Q: What does HSE06 on r²SCAN geometries give for an O atom (bonded to 1 Ga and 2 Zn; 4.00 Å from the defect) at an O vacancy holding one H (charge -1; as H on metal; the missing O was bonded to 1 Ga and 2 Zn; nearest metals Ga at 1.7 Å, Zn at 1.9 Å, Zn at 2.1 Å, Ga at 3.2 Å and Ga at 3.6 Å) in amorphous form of InGaZnO₄ (remark: such values missed their lab check; a learned potential made the glass; it may ionize in a larger cell; metals trap two of the electrons, and in HSE06 such forms are almost never as stable as charge +1)?
A: The quadrupole coupling C_Q of ¹⁷O is 5.52 MHz.